First-principles data

In2CoZr6 (P-62m) by r²SCAN -> bulk modulus B0 105 GPa
Pd6NbMg (P4/mmm) by r²SCAN -> bulk modulus B0 171 GPa